{"formula": "LaCu3Ga4 intermetallic", "sg": "P4/mmm, No. 123", "case": "neutral H in an interstitial position, periodic cell with 32 atoms", "xc": "HSEsol", "density of states N(E) averaged over approximately EF ± 0.4 eV [states/eV per atom]": 0.355}
{"formula": "MgZrPtAg intermetallic", "sg": "F-43m, No. 216", "case": "(110) slab, 7.0-Å-thick slab", "xc": "LDA", "density of states N(E) averaged over approximately EF ± 0.2 eV [states/eV per atom]": 0.733}
{"formula": "MgY4In3 intermetallic", "sg": "I4/mmm, No. 139", "case": "(100) slab, 7.9-Å-thick slab", "xc": "r2SCAN", "mean nearest-neighbor separation [Å]": 3.209, "distance between the top and bottom atomic planes of the slab [Å]": 5.626, "minimum interatomic distance [Å]": 3.131}
{"formula": "ScPd6Sb", "sg": "P4/mmm", "case": "neutral Sb-on-Sc antisite, 32-atom cell", "xc": "r2SCAN", "mean outward displacement of first-shell atoms from the defect site [Å]": 0.014, "largest displacement magnitude among host-lattice atoms [Å]": 0.054}